The (001) surface of Ti2IrGe2 (C2/m) (8.4 Å film) was studied in PBEsol, where its surface energy σ equals 1.53 J m⁻². Within TM, N replacing C (N<sub>C</sub>) (next to 3 Hf and 3 Ti) in Ti<sub>3</sub>HfC<sub>2</sub>Se<sub>2</sub> (P3m1) (sublattice concentration 1/8) (remark: doubtful: it includes the strain energy of another functional's geometry) is found to have a ΔE<sub>sub</sub> of -1.23 eV. SrInGaS4 (I222) was studied in PBEsol, where its median optical transition energy E<sub>med</sub> equals 5.730 eV and its alloy formation enthalpy from the I422 parent compounds SrIn<sub>2</sub>S<sub>4</sub> and SrGa<sub>2</sub>S<sub>4</sub> equals 2.833 meV/atom. hexagonal YH<sub>3</sub>O<sub>3</sub> was studied in HSE06, where its calculated direct gap E<sub>g</sub>,dir equals 5.580 eV. Within r²SCAN, a neutral In monovacancy (V<sub>In</sub>) (site 1 of 3) in Sn<sub>3</sub>In<sub>5</sub> (P4/mmm) (simulation box of 32 atoms) (remark: doubtful) is found to have an average DOS within approximately ±0.4 eV of the Fermi level of 0.450 states/eV per atom. The (0001) surface of BaPb3 (R-3m) (14.3 Å film) was studied in LDA, where its work function equals 3.54 eV. HgZn2S2Te (Imm2) was studied in HSE06, where its calculated direct gap E<sub>g</sub>,dir equals 1.035 eV. Within GW (G0W0@PBEsol), a freestanding sheet of Mo<sub>2</sub>STe<sub>3</sub> (C2/m) (1L) is found to have a calculated direct gap E<sub>g</sub>,dir of 1.794 eV. Within MGGAC, a neutral Y monovacancy (V<sub>Y</sub>) in Sn<sub>2</sub>AgYSe<sub>4</sub> (P2/m) (simulation box of 32 atoms) is found to have a calculated maximum bandgap in the neighbourhood of the Fermi energy of 1.108 eV and a calculated energy of the lowest unoccupied state relative to the highest occupied state of 0.000 eV. Within r2SCAN+rVV10, a (001)-oriented surface of Co<sub>4</sub>LaB<sub>4</sub> (P4<sub>2</sub>/n) (slab thickness = 3.8 Å) is found to have an average DOS within approximately ±0.2 eV of the Fermi level of 0.702 states/eV per atom. Within LDA, a (11-20)-oriented surface of In<sub>2</sub>AgSr (R-3m) (slab thickness = 9.3 Å) is found to have an average DOS within approximately ±0.2 eV of the Fermi level of 0.550 states/eV per atom. A sheet of Hf3S2SeTe3 (P31m) (1 layer) was studied in TM, where its E<sub>vac</sub> − E<sub>VBM</sub> equals 4.71 eV.